First-principles data

Task: estimate the r2SCAN result for a Ga atom (neighbours O at 1.83, 1.85 and 1.90 Å; H at 1.58 Å; nearest metal Ga at 3.09 Å; 1.58 Å from the defect) at an O vacancy holding one H (charge +1; as H on metal; the missing O was bonded to 1 In and 3 Ga; nearest metals Ga at 2.0 Å, Ga at 2.3 Å, Ga at 2.4 Å, In at 2.5 Å and Ga at 3.7 Å) in InGaZnO4 in the amorphous phase (remark: not checked against measurements; a learned potential made the glass; without the cell's charged background, about 0.2 eV higher per unit of positive charge; with the core hole its sign may differ).
Answer: initial-state Ga 1s binding energy relative to the average for gallium in the defect-free film 0.05 eV and change in the atom's initial-state Ga 1s binding energy on introducing the defect -0.06 eV

Q: What does r2SCAN give for a Ga atom (bonded to 5 O; to 4 O without the defect; 4.00 Å from the defect) at an O vacancy (charge +2; the missing O was bonded to 1 In and 3 Zn; nearest metals In at 1.6 Å, Zn at 2.5 Å, Zn at 2.5 Å, Zn at 2.7 Å and Ga at 3.0 Å) in amorphous mixed oxide of indium, gallium and zinc in the atomic proportions 1:1:4 (remark: not checked against measurements; a learned potential made the glass; without the cell's charged background, about 0.2 eV higher per unit of positive charge; with the core hole its sign may differ)?
A: The initial-state Ga 1s binding energy relative to the average for gallium in the defect-free film is 0.86 eV and the change in the atom's initial-state Ga 1s binding energy on introducing the defect is 0.69 eV.

Task: estimate the r2SCAN result for a Ga atom (neighbours O at 1.89, 1.91, 1.93, 1.98 and 2.08 Å; nearest metal Zn at 2.85 Å; 3.33 Å from the defect) at interstitial H (charge +1; as a hydroxyl; nearest metals Ga at 2.4 Å, Zn at 2.5 Å, In at 2.5 Å, Zn at 2.7 Å and In at 2.7 Å) in amorphous In-Ga-Zn oxide (In:Ga:Zn = 4:2:3) (remark: not checked against measurements; a learned potential made the glass; without the cell's charged background, about 0.2 eV higher per unit of positive charge; with the core hole its sign may differ).
Answer: initial-state Ga 1s binding energy relative to the average for gallium in the defect-free film 0.49 eV and change in the atom's initial-state Ga 1s binding energy on introducing the defect 0.40 eV

Task: estimate the r2SCAN result for a Ga atom (bonded to 6 O; 3.51 Å from the defect) at interstitial H (charge -1; as H on metal; nearest metals In at 1.8 Å, In at 2.7 Å, In at 2.7 Å, In at 3.1 Å and In at 3.1 Å) in amorphous mixed oxide of indium, gallium and zinc in the atomic proportions 10:1:1 (remark: not checked against measurements; a learned potential made the glass; usually not the lowest form at this charge; without the cell's charged background, about 0.2 eV higher per unit of positive charge; with the core hole its sign may differ).
Answer: initial-state Ga 1s binding energy relative to the average for gallium in the defect-free film -0.22 eV and change in the atom's initial-state Ga 1s binding energy on introducing the defect -0.08 eV

Task: estimate the r2SCAN result for a Ga atom (bonded to 4 O; 3.24 Å from the defect) at an O vacancy holding one H (charge -1; as H on metal; the missing O was bonded to 1 Ga and 2 Zn; nearest metals Zn at 2.0 Å, Zn at 2.0 Å, Ga at 2.1 Å, In at 2.6 Å and Ga at 3.3 Å) in amorphous In-Ga-Zn oxide (In:Ga:Zn = 5:1:3) (remark: not checked against measurements; a learned potential made the glass; metals trap two of the electrons, and in HSE06 such forms are almost never as stable as charge +1; without the cell's charged background, about 0.2 eV higher per unit of positive charge; with the core hole its sign may differ).
Answer: initial-state Ga 1s binding energy relative to the average for gallium in the defect-free film 0.66 eV and change in the atom's initial-state Ga 1s binding energy on introducing the defect 0.07 eV

Task: estimate the r2SCAN result for a Ga atom (bonded to 4 O; 3.54 Å from the defect) at interstitial H (charge +1; as a hydroxyl; nearest metals Ga at 2.4 Å, Ga at 2.5 Å, Ga at 3.0 Å, Ga at 3.3 Å and Ga at 3.4 Å) in amorphous Ga2O3 (remark: not checked against measurements; a learned potential made the glass; without the cell's charged background, about 0.2 eV higher per unit of positive charge; with the core hole its sign may differ).
Answer: initial-state Ga 1s binding energy relative to the average for gallium in the defect-free film 0.39 eV and change in the atom's initial-state Ga 1s binding energy on introducing the defect 0.14 eV

Q: What does r2SCAN give for a Ga atom (bonded to 5 O; 3.95 Å from the defect) at interstitial H (charge +1; as a hydroxyl; nearest metals In at 2.7 Å, In at 2.7 Å, In at 2.7 Å, Ga at 3.0 Å and In at 3.3 Å) in non-crystalline In-Ga oxide of metal composition In:Ga = 1:1 (remark: not checked against measurements; a learned potential made the glass; without the cell's charged background, about 0.2 eV higher per unit of positive charge; with the core hole its sign may differ)?
A: The initial-state Ga 1s binding energy relative to the average for gallium in the defect-free film is -0.35 eV and the change in the atom's initial-state Ga 1s binding energy on introducing the defect is -0.20 eV.

Q: What does r2SCAN give for a Ga atom (bonded to 4 O; 3.70 Å from the defect) at interstitial H (charge -1; as a hydroxyl; nearest metals Ga at 2.3 Å, Zn at 2.5 Å, Zn at 2.8 Å, Zn at 2.9 Å and Zn at 3.0 Å) in non-crystalline Ga-Zn oxide of metal composition Ga:Zn = 1:1 (remark: not checked against measurements; a learned potential made the glass; metals trap two of the electrons, and in HSE06 such forms are almost never as stable as charge +1; includes a lasting rearrangement of the glass; without the cell's charged background, about 0.2 eV higher per unit of positive charge; with the core hole its sign may differ)?
A: The initial-state Ga 1s binding energy relative to the average for gallium in the defect-free film is 0.21 eV and the change in the atom's initial-state Ga 1s binding energy on introducing the defect is 0.20 eV.

Task: estimate the r2SCAN result for a Ga atom (bonded to 4 O; 3.40 Å from the defect) at an O vacancy (charge +2; the missing O was bonded to 1 In and 2 Ga; nearest metals In at 2.2 Å, Ga at 3.0 Å, Ga at 3.0 Å, Zn at 3.1 Å and Ga at 3.4 Å) in amorphous mixed oxide of indium, gallium and zinc in the atomic proportions 1:1:2 (remark: not checked against measurements; a learned potential made the glass; without the cell's charged background, about 0.2 eV higher per unit of positive charge; with the core hole its sign may differ).
Answer: initial-state Ga 1s binding energy relative to the average for gallium in the defect-free film 0.08 eV and change in the atom's initial-state Ga 1s binding energy on introducing the defect 0.04 eV

Q: What does r2SCAN give for a Ga atom (bonded to 4 O; 3.01 Å from the defect) at interstitial H (charge -1; as H on metal; nearest metals Zn at 1.7 Å, Zn at 1.7 Å, In at 2.5 Å, Ga at 3.0 Å and Zn at 3.2 Å) in amorphous In-Ga-Zn oxide (In:Ga:Zn = 2:1:1) (remark: not checked against measurements; a learned potential made the glass; usually not the lowest form at this charge; without the cell's charged background, about 0.2 eV higher per unit of positive charge; with the core hole its sign may differ)?
A: The initial-state Ga 1s binding energy relative to the average for gallium in the defect-free film is -0.12 eV and the change in the atom's initial-state Ga 1s binding energy on introducing the defect is -0.08 eV.

Task: estimate the r2SCAN result for a Ga atom (bonded to 4 O; to 5 O without the defect; 2.78 Å from the defect) at interstitial H (charge -1; as a hydroxyl; nearest metals Ga at 2.4 Å, Zn at 2.7 Å, Ga at 2.8 Å, Zn at 2.8 Å and Zn at 3.0 Å) in amorphous mixed oxide of indium, gallium and zinc in the atomic proportions 3:1:1 (remark: not checked against measurements; a learned potential made the glass; it may ionize in a larger cell; metals trap two of the electrons, and in HSE06 such forms are almost never as stable as charge +1; includes a lasting rearrangement of the glass; without the cell's charged background, about 0.2 eV higher per unit of positive charge; with the core hole its sign may differ).
Answer: initial-state Ga 1s binding energy relative to the average for gallium in the defect-free film 0.03 eV and change in the atom's initial-state Ga 1s binding energy on introducing the defect 0.01 eV

Task: estimate the r2SCAN result for a Ga atom (bonded to 5 O; 3.36 Å from the defect) at interstitial H (charge +1; as a hydroxyl; nearest metals Ga at 2.4 Å, Zn at 2.5 Å, Zn at 2.5 Å, Ga at 2.7 Å and Ga at 2.8 Å) in non-crystalline Ga-Zn oxide of metal composition Ga:Zn = 2:1 (remark: not checked against measurements; a learned potential made the glass; without the cell's charged background, about 0.2 eV higher per unit of positive charge; with the core hole its sign may differ).
Answer: initial-state Ga 1s binding energy relative to the average for gallium in the defect-free film 0.08 eV and change in the atom's initial-state Ga 1s binding energy on introducing the defect 0.11 eV

Task: estimate the r2SCAN result for a Ga atom (bonded to 5 O; 3.15 Å from the defect) at an O vacancy holding two H (charge +2; as one H on metal and a hydroxyl; the missing O was bonded to 1 In and 3 Zn; nearest metals Zn at 1.7 Å, Zn at 2.2 Å, Zn at 2.2 Å, In at 2.5 Å and Zn at 3.0 Å) in amorphous mixed oxide of indium, gallium and zinc in the atomic proportions 2:1:3 (remark: not checked against measurements; a learned potential made the glass; without the cell's charged background, about 0.2 eV higher per unit of positive charge; with the core hole its sign may differ).
Answer: initial-state Ga 1s binding energy relative to the average for gallium in the defect-free film -0.17 eV and change in the atom's initial-state Ga 1s binding energy on introducing the defect 0.07 eV

Task: estimate the r2SCAN result for a Ga atom (bonded to 4 O; 3.33 Å from the defect) (the lower in shift of 2 such) at an O vacancy (charge +2; the missing O was bonded to 3 Ga; nearest metals Ga at 2.0 Å, Ga at 2.1 Å, Ga at 2.5 Å, In at 3.0 Å and Ga at 3.3 Å) in amorphous In-Ga oxide (In:Ga = 1:5) (remark: not checked against measurements; a learned potential made the glass; without the cell's charged background, about 0.2 eV higher per unit of positive charge; with the core hole its sign may differ).
Answer: initial-state Ga 1s binding energy relative to the average for gallium in the defect-free film 0.31 eV and change in the atom's initial-state Ga 1s binding energy on introducing the defect 0.35 eV

Task: estimate the r2SCAN result for a Ga atom (with a share of the trapped electrons; neighbours O at 1.86, 1.86 and 1.92 Å; nearest metal In at 2.61 Å; 2.62 Å from the defect) at an O vacancy holding one H (charge -1; as H on metal; the missing O was bonded to 3 In and 1 Ga; nearest metals In at 2.2 Å, In at 2.2 Å, Ga at 2.6 Å, In at 2.9 Å and In at 3.0 Å) in amorphous mixed oxide of indium, gallium and zinc in the atomic proportions 4:1:1 (remark: not checked against measurements; a learned potential made the glass; metals trap two of the electrons, and in HSE06 such forms are almost never as stable as charge +1; includes a lasting rearrangement of the glass; without the cell's charged background, about 0.2 eV higher per unit of positive charge; with the core hole its sign may differ).
Answer: initial-state Ga 1s binding energy relative to the average for gallium in the defect-free film 0.15 eV and change in the atom's initial-state Ga 1s binding energy on introducing the defect 0.17 eV

Task: estimate the r2SCAN result for a Ga atom (neighbours O at 1.83, 1.85, 1.86 and 1.90 Å; nearest metal Ga at 2.97 Å) in amorphous mixed oxide of indium, gallium and zinc in the atomic proportions 2:3:1 (defect-free, quenched sample 1) (remark: not checked against measurements; a learned potential made the glass).
Answer: initial-state Ga 1s binding energy relative to the average for gallium in the defect-free film 0.25 eV

Task: estimate the r2SCAN result for a Ga atom (bonded to 4 O; 2.78 Å from the defect) at an O vacancy holding one H (charge +1; as H on metal; the missing O was bonded to 1 In and 3 Ga; nearest metals Ga at 1.6 Å, Ga at 2.3 Å, In at 2.4 Å, Ga at 2.5 Å and Ga at 3.1 Å) in amorphous mixed oxide of indium, gallium and zinc in the atomic proportions 1:3:2 (remark: not checked against measurements; a learned potential made the glass; without the cell's charged background, about 0.2 eV higher per unit of positive charge; with the core hole its sign may differ).
Answer: initial-state Ga 1s binding energy relative to the average for gallium in the defect-free film 0.42 eV and change in the atom's initial-state Ga 1s binding energy on introducing the defect 0.10 eV

Task: estimate the r2SCAN result for a Ga atom (bonded to 4 O; 2.73 Å from the defect) at interstitial H (charge -1; as H on metal; nearest metals In at 1.9 Å, In at 2.0 Å, Zn at 2.5 Å, Ga at 2.7 Å and Zn at 3.1 Å) in amorphous mixed oxide of indium, gallium and zinc in the atomic proportions 2:2:1 (remark: not checked against measurements; a learned potential made the glass; usually not the lowest form at this charge; includes a lasting rearrangement of the glass; without the cell's charged background, about 0.2 eV higher per unit of positive charge; with the core hole its sign may differ).
Answer: initial-state Ga 1s binding energy relative to the average for gallium in the defect-free film 0.26 eV and change in the atom's initial-state Ga 1s binding energy on introducing the defect 0.14 eV

Task: estimate the r2SCAN result for a Ga atom (bonded to 5 O; to 4 O without the defect; 3.26 Å from the defect) at an O vacancy (charge +2; the missing O was bonded to 3 Ga; nearest metals Ga at 2.5 Å, Ga at 2.7 Å, Ga at 3.3 Å, Zn at 3.3 Å and Zn at 3.4 Å) in amorphous In-Ga-Zn oxide (In:Ga:Zn = 1:2:1) (remark: not checked against measurements; a learned potential made the glass; includes a lasting rearrangement of the glass; without the cell's charged background, about 0.2 eV higher per unit of positive charge; with the core hole its sign may differ).
Answer: initial-state Ga 1s binding energy relative to the average for gallium in the defect-free film 0.25 eV and change in the atom's initial-state Ga 1s binding energy on introducing the defect 0.02 eV

Q: What does r2SCAN give for a Ga atom (bonded to 4 O; 2.87 Å from the defect) at interstitial H (charge -1; as H on metal; nearest metals Ga at 1.6 Å, Zn at 1.8 Å, Zn at 2.8 Å, Ga at 2.9 Å and Ga at 2.9 Å) in non-crystalline Ga-Zn oxide of metal composition Ga:Zn = 1:2 (remark: not checked against measurements; a learned potential made the glass; usually not the lowest form at this charge; without the cell's charged background, about 0.2 eV higher per unit of positive charge; with the core hole its sign may differ)?
A: The initial-state Ga 1s binding energy relative to the average for gallium in the defect-free film is 0.29 eV and the change in the atom's initial-state Ga 1s binding energy on introducing the defect is -0.12 eV.

Q: What does r2SCAN give for a Ga atom (bonded to 4 O; 3.23 Å from the defect) at interstitial H (charge +1; as a hydroxyl; nearest metals In at 2.5 Å, In at 2.7 Å, In at 2.7 Å, In at 2.9 Å and In at 3.0 Å) in non-crystalline In-Ga oxide of metal composition In:Ga = 3:1 (remark: not checked against measurements; a learned potential made the glass; includes a lasting rearrangement of the glass; without the cell's charged background, about 0.2 eV higher per unit of positive charge; with the core hole its sign may differ)?
A: The initial-state Ga 1s binding energy relative to the average for gallium in the defect-free film is 0.20 eV and the change in the atom's initial-state Ga 1s binding energy on introducing the defect is -0.07 eV.

Task: estimate the r2SCAN result for a Ga atom (bonded to 4 O; 3.22 Å from the defect) at interstitial H (charge -1; as H on metal; nearest metals In at 1.7 Å, Zn at 2.8 Å, In at 3.1 Å, Ga at 3.2 Å and Ga at 3.2 Å) in amorphous In-Ga-Zn oxide (In:Ga:Zn = 3:2:1) (remark: not checked against measurements; a learned potential made the glass; usually not the lowest form at this charge; without the cell's charged background, about 0.2 eV higher per unit of positive charge; with the core hole its sign may differ).
Answer: initial-state Ga 1s binding energy relative to the average for gallium in the defect-free film -0.06 eV and change in the atom's initial-state Ga 1s binding energy on introducing the defect -0.02 eV